| Compound | Space group | Functional | Result |
|---|---|---|---|
| Sc2Cr4Zn3C3 | C2/c | r2SCAN | mean atoms-in-molecules (AIM) charge on Sc 1.63 e; mean atoms-in-molecules (AIM) charge on Cr 0.91 e; mean atoms-in-molecules (AIM) charge on Zn -0.61 e; mean atoms-in-molecules (AIM) charge on C -1.69 e |
| La2ZnTi3O10 | I-4m2 | r2SCAN | mean atoms-in-molecules (AIM) charge on La 2.17 e; mean atoms-in-molecules (AIM) charge on Zn 1.38 e; mean atoms-in-molecules (AIM) charge on Ti 2.33 e; mean atoms-in-molecules (AIM) charge on O -1.27 e |
| La2Pd4InGa | P-3m1 | r2SCAN | mean atoms-in-molecules (AIM) charge on La 1.55 e; mean atoms-in-molecules (AIM) charge on Pd -0.88 e; mean atoms-in-molecules (AIM) charge on In 0.28 e; mean atoms-in-molecules (AIM) charge on Ga 0.12 e |
| Mg3Ru2 | P4132 | r2SCAN | mean atoms-in-molecules (AIM) charge on Mg 1.47 e; mean atoms-in-molecules (AIM) charge on Ru -2.21 e |
| Rb2Hg2Bi | Immm | r2SCAN+rVV10 | mean atoms-in-molecules (AIM) charge on Rb 0.73 e; mean atoms-in-molecules (AIM) charge on Hg -0.38 e; mean atoms-in-molecules (AIM) charge on Bi -0.71 e |
| Mg5Rh6Ge | Immm | r2SCAN | mean atoms-in-molecules (AIM) charge on Mg 1.59 e; mean atoms-in-molecules (AIM) charge on Rh -1.37 e; mean atoms-in-molecules (AIM) charge on Ge 0.29 e |
| AuF5 (gold(V) fluoride) | C2/c | r2SCAN+rVV10 | mean atoms-in-molecules (AIM) charge on Au 2.15 e; mean atoms-in-molecules (AIM) charge on F -0.43 e |
| V5W3O20 | P1 | r2SCAN+U | mean atoms-in-molecules (AIM) charge on V 2.25 e; mean atoms-in-molecules (AIM) charge on W 3.19 e; mean atoms-in-molecules (AIM) charge on O -1.04 e |
| VGa12Al6 | R-3 | r2SCAN | mean atoms-in-molecules (AIM) charge on V 0.48 e; mean atoms-in-molecules (AIM) charge on Ga -0.46 e; mean atoms-in-molecules (AIM) charge on Al 0.84 e |
| ScNiRh | Imma | r2SCAN | mean atoms-in-molecules (AIM) charge on Sc 1.56 e; mean atoms-in-molecules (AIM) charge on Ni -0.46 e; mean atoms-in-molecules (AIM) charge on Rh -1.11 e |
| ScCuGe2 | Cmcm | r2SCAN | mean atoms-in-molecules (AIM) charge on Sc 1.56 e; mean atoms-in-molecules (AIM) charge on Cu -0.40 e; mean atoms-in-molecules (AIM) charge on Ge -0.58 e |
| Pd3Ag | Pmm2 | r2SCAN | mean atoms-in-molecules (AIM) charge on Pd -0.05 e; mean atoms-in-molecules (AIM) charge on Ag 0.16 e |
| YScPdCu | Amm2 | r2SCAN | mean atoms-in-molecules (AIM) charge on Y 1.58 e; mean atoms-in-molecules (AIM) charge on Sc 1.52 e; mean atoms-in-molecules (AIM) charge on Pd -1.76 e; mean atoms-in-molecules (AIM) charge on Cu -1.34 e |
| V2Os3Si2 | R3m | r2SCAN | mean atoms-in-molecules (AIM) charge on V 1.26 e; mean atoms-in-molecules (AIM) charge on Os -1.24 e; mean atoms-in-molecules (AIM) charge on Si 0.59 e |
| HfCrZn11 | C2/m | r2SCAN | mean atoms-in-molecules (AIM) charge on Hf 1.46 e; mean atoms-in-molecules (AIM) charge on Cr 0.43 e; mean atoms-in-molecules (AIM) charge on Zn -0.17 e |
| Ba2CuTeO6 | I4/mmm | r2SCAN | mean atoms-in-molecules (AIM) charge on Ba 1.60 e; mean atoms-in-molecules (AIM) charge on Cu 1.27 e; mean atoms-in-molecules (AIM) charge on Te 3.35 e; mean atoms-in-molecules (AIM) charge on O -1.30 e |
| La2AgN | Cmcm | r2SCAN | mean atoms-in-molecules (AIM) charge on La 1.38 e; mean atoms-in-molecules (AIM) charge on Ag -0.95 e; mean atoms-in-molecules (AIM) charge on N -1.82 e |
| ErZrSb | I4/mmm | r2SCAN | mean atoms-in-molecules (AIM) charge on Er 1.40 e; mean atoms-in-molecules (AIM) charge on Zr 0.57 e; mean atoms-in-molecules (AIM) charge on Sb -1.97 e |
| CaY3Ag4 | P4/mmm | r2SCAN | mean atoms-in-molecules (AIM) charge on Ca 1.33 e; mean atoms-in-molecules (AIM) charge on Y 1.60 e; mean atoms-in-molecules (AIM) charge on Ag -1.53 e |
| BaPuF5 | P4/mmm | r2SCAN+U | mean atoms-in-molecules (AIM) charge on Ba 1.74 e; mean atoms-in-molecules (AIM) charge on Pu 2.35 e; mean atoms-in-molecules (AIM) charge on F -0.82 e |
| HfZr2TiN | P4/mmm | r2SCAN | mean atoms-in-molecules (AIM) charge on Hf 0.44 e; mean atoms-in-molecules (AIM) charge on Zr 0.79 e; mean atoms-in-molecules (AIM) charge on Ti 0.09 e; mean atoms-in-molecules (AIM) charge on N -2.10 e |
| Sr2La2CoW2O12 | R-3m | r2SCAN+U | mean atoms-in-molecules (AIM) charge on Sr 1.66 e; mean atoms-in-molecules (AIM) charge on La 2.20 e; mean atoms-in-molecules (AIM) charge on Co 1.44 e; mean atoms-in-molecules (AIM) charge on W 3.16 e; mean atoms-in-molecules (AIM) charge on O -1.29 e |
| Ti6Fe5Ga | Immm | r2SCAN | mean atoms-in-molecules (AIM) charge on Ti 1.20 e; mean atoms-in-molecules (AIM) charge on Fe -1.21 e; mean atoms-in-molecules (AIM) charge on Ga -1.15 e |
| Tl2Np2O7 | C2/m | r2SCAN+U | mean atoms-in-molecules (AIM) charge on Tl 0.83 e; mean atoms-in-molecules (AIM) charge on Np 2.85 e; mean atoms-in-molecules (AIM) charge on O -1.05 e |
| ordered Ba2NBr0.5Cl0.5 | R-3m | r2SCAN+rVV10 | mean atoms-in-molecules (AIM) charge on Ba 1.35 e; mean atoms-in-molecules (AIM) charge on N -1.86 e; mean atoms-in-molecules (AIM) charge on Br -0.82 e; mean atoms-in-molecules (AIM) charge on Cl -0.85 e |
| YCrFeSi2 | I-4m2 | r2SCAN | mean atoms-in-molecules (AIM) charge on Y 1.69 e; mean atoms-in-molecules (AIM) charge on Cr 0.46 e; mean atoms-in-molecules (AIM) charge on Fe -0.18 e; mean atoms-in-molecules (AIM) charge on Si -0.99 e |
| SrLaMg2 | P4/mmm | r2SCAN | mean atoms-in-molecules (AIM) charge on Sr 1.14 e; mean atoms-in-molecules (AIM) charge on La 0.63 e; mean atoms-in-molecules (AIM) charge on Mg -0.88 e |
| Sr2(HF)2(HF2)2(PF6)F | P4122 | r2SCAN | mean atoms-in-molecules (AIM) charge on Sr 1.77 e; mean atoms-in-molecules (AIM) charge on P 4.01 e; mean atoms-in-molecules (AIM) charge on H 0.75 e; mean atoms-in-molecules (AIM) charge on F -0.81 e |
| Fe2Pd6Ga | Fmmm | r2SCAN | mean atoms-in-molecules (AIM) charge on Fe 0.80 e; mean atoms-in-molecules (AIM) charge on Pd -0.37 e; mean atoms-in-molecules (AIM) charge on Ga 0.64 e |
| CaCu2Si2 | I4/mmm | r2SCAN | mean atoms-in-molecules (AIM) charge on Ca 1.38 e; mean atoms-in-molecules (AIM) charge on Cu -0.28 e; mean atoms-in-molecules (AIM) charge on Si -0.41 e |
| Sr2Zn3Ga | Fmmm | r2SCAN | mean atoms-in-molecules (AIM) charge on Sr 1.36 e; mean atoms-in-molecules (AIM) charge on Zn -0.60 e; mean atoms-in-molecules (AIM) charge on Ga -0.91 e |
| LaAs2 | Cc | r2SCAN | mean atoms-in-molecules (AIM) charge on La 1.66 e; mean atoms-in-molecules (AIM) charge on As -0.83 e |